Simulation summary

r2SCAN+SOC gives CsAsF₄ (cesium tetrafluoroarsenite) (space group C2) (remark: doubtful) a hole mass (harmonic mean over directions) of 5.984 m_e.
vdW-DF predicts that a two-dimensional (2D) nanosheet of In₂Sb₄Te₉ (space group Cm) (2 monolayers) has a hole mass (harmonic mean over directions) of 0.398 m_e.
PBEsol predicts that La₂OS₂ (space group Cmc2₁) (remark: doubtful) has a hole mass (harmonic mean over directions) of 1.282 m_e.
rVV10 predicts that Sb2Se3S (space group Cm) has a hole mass (harmonic mean over directions) of 0.269 m_e and an energy of mixing from SbSe2 and SbS2 in the C2/m structure of -0.524 meV/atom.
LDA gives chalcopyrite MgSnSb₂ (remark: doubtful: the gap is so narrow that the bands may be inverted) a hole mass (harmonic mean over directions) of 0.063 m_e.
r2SCAN+D3(BJ)-ATM predicts that YAlO₃ (yttrium monoaluminate) (space group Pmc2₁) (remark: doubtful) has a hole mass (harmonic mean over directions) of 1.517 m_e.
rev-vdW-DF2 gives HfZrS6 (space group Pm) a hole mass (harmonic mean over directions) of 0.673 m_e, a shear modulus (Hill average) of 25.81 GPa, a Young's modulus (Hill average) of 64.48 GPa, an energy of mixing from HfS3 and ZrS3 in the P21/m structure of 0.438 meV/atom and a Poisson's ratio (Hill average) of 0.249.
r2SCAN+rVV10 gives NaMnCl₃ (sodium manganese trichloride) (space group R3̄) (remark: doubtful) a hole mass (harmonic mean over directions) of 4.114 m_e.
r2SCAN gives Nb₄Co₃IrPb₄ (space group P4̄3m) (remark: doubtful) a hole mass (harmonic mean over directions) of 1.293 m_e.
r2SCAN+D4+SOC gives Rb₂K₂BeAs₂ (space group R3̄m) (remark: doubtful) a hole mass (harmonic mean over directions) of 1.919 m_e.
PBEsol predicts that ZrSi₂O₆ (space group C2/c) (remark: doubtful) has a hole mass (harmonic mean over directions) of 2.696 m_e.
r2SCAN predicts that KNbO3 (space group Amm2) (remark: doubtful) has a hole mass (harmonic mean over directions) of 1.591 m_e.
AK13 gives HfS₂ (hafnium(IV) sulfide) (space group C2/m) a hole mass (harmonic mean over directions) of 1.238 m_e.
r2SCAN predicts that Ba2SnPb3Te6 (space group Cm) has a hole mass (harmonic mean over directions) of 0.337 m_e and an energy of mixing from BaPb2Te3 and BaSn2Te3 in the P-3m1 structure of 1.083 meV/atom.
TASK gives InAl3P2SbAs (space group Cm) a hole mass (harmonic mean over directions) of 0.287 m_e.
PBEsol predicts that BeMgGe₂N₄ (space group Ama2) has a hole mass (harmonic mean over directions) of 0.915 m_e.
GLLB-SC predicts that Hf2SSe3 (space group Pmn21) has a hole mass (harmonic mean over directions) of 0.325 m_e.
r2SCAN gives CoS₂O₆F₂ (cobalt(II) fluorosulfate) (space group P3̄) (remark: doubtful) a hole mass (harmonic mean over directions) of 7.201 m_e.
GLLB-SC predicts that a sheet of HfZrS2Se2 (space group Pm) (1 layer) has a hole mass (harmonic mean over directions) of 0.256 m_e.
r2SCAN+D3(BJ) predicts that Y₆SiC₂I₆ (space group C2/m) has a hole mass (harmonic mean over directions) of 0.614 m_e and an energy of mixing from Y2CI2 and Y2SiI2 in the R-3m structure of 25.34 meV/atom.
LDA gives a two-dimensional (2D) nanosheet of VTe₂H (space group R3m) (layer count 1) a hole mass (harmonic mean over directions) of 0.309 m_e.
LAK gives Pb₂Bi₂S₅ (space group P3̄m1) a hole mass (harmonic mean over directions) of 0.645 m_e.
WC gives BaAlGaO₄ (space group P6₃) (remark: doubtful) a hole mass (harmonic mean over directions) of 2.238 m_e.
LDA gives TaNbCl6Br2 (space group C2) (remark: doubtful) a hole mass (harmonic mean over directions) of 6.768 m_e.